We ran DFT-r2SCAN on the (100) surface of tetragonal PdNiGe in P4/nmm (3.6 Å thick layer) and found that its work function is 4.9 eV. When the (100) surface of tetragonal InBi in P4/nmm (12.2 Å thick layer) is calculated with PBE+D4, the work function is 4.0 eV. We ran RPBE on the (101) surface of W2Ni in I4/mmm (8.9 Å film) and found that its work function is 3.8 eV. We ran DFT-PBE on a nanosheet of TiCl$_3$ and found that its work function is 5.2 eV. We ran DFT-PBE on the (100) surface of orthorhombic PtSi (11.2 Å thick layer) and found that its work function is 5.1 eV. In the lab, PtSi (Pnma) shows a work function of 5.4 eV (300 K). When the (001) surface of orthorhombic WMo in Imma (17.8 Å thick layer) is calculated with DFT-PBEsol, the work function is 4.8 eV. We ran DFT-PBE on the (001) surface of fcc In (21.6 Å thick layer) and found that its work function is 3.9 eV. Measurements on In (I4/mmm) find a work function of 4.2 eV (clean surface in vacuum). When the (100) surface of Cu2Sb-type MnAlGe in P4/nmm (7.7 Å thick layer) is calculated with DFT (LDA), the work function is 4.6 eV.